* MgPuF5 (C2/c): r2SCAN E_f -3.95 eV/atom
* RhIn4 (P4/mmm): r2SCAN perceptual lightness L* 80, a* value 5, CIELAB yellow-blue coordinate b* -3, C* value in CIELAB color space 6